{"formula": "CdZn5S6", "sg": "P3m1", "xc": "PBE", "average electron effective mass [mₑ]": 0.16}
{"formula": "rhombohedral Sb2Se3", "sg": "R-3m", "xc": "PBE+D3(BJ)", "G_Hill [GPa]": 26.23, "Young's modulus E in the Hill approximation [GPa]": 64.67, "elastic stiffness c11 [GPa]": 93.45, "elastic stiffness c12 [GPa]": 24.56, "elastic stiffness c13 [GPa]": 24.63, "elastic stiffness c33 [GPa]": 47.05}
{"formula": "Ge1 Ru1 Se4", "sg": "Cmmm, orthorhombic", "case": "at 1 GPa", "xc": "PBE", "length of lattice vector a [angstrom]": 8.243, "b lattice parameter [angstrom]": 8.241, "c [angstrom]": 3.933, "density [g/cc]": 6.087, "average nearest-neighbor distance [angstrom]": 2.496, "d_min(Ru–first shell) [angstrom]": 2.478}
{"formula": "Sn3GeO4", "sg": "C2/m", "xc": "HSE06@PBE", "computed smallest direct gap [eV]": 1.084}